formula, system, theory, closest W-Ru separation at the solute atom [Å], Bader charge on the W solute atom [e], Voronoi volume VV of solute W [Å^3]
W at the (10-12)[1-210] symmetric tilt grain boundary in hcp Ru, "most stable site, one solute atom per 0.69 nm²", r2SCAN meta-GGA, 2.59, 0.88, 14.9